{"compound": "La2PtGa3", "space_group": "Pmm2", "method": "r²SCAN", "plasma frequency [eV]": 2.97, "rms Fermi velocity [×10⁵ m/s]": 3.08, "resistivity times mean free path [×10⁻¹⁶ Ω m²]": 18.8, "lowest plasma frequency [eV]": 2.48, "highest plasma frequency [eV]": 3.32, "resistivity times mean free path along best axis [×10⁻¹⁶ Ω m²]": 15.1}
{"compound": "Cu2Ag3Au3", "space_group": "Immm", "method": "r²SCAN", "reflectance (450 nm) [%]": 53, "reflectance (550 nm) [%]": 70, "reflectance (633 nm) [%]": 86, "reflectance (650 nm) [%]": 89}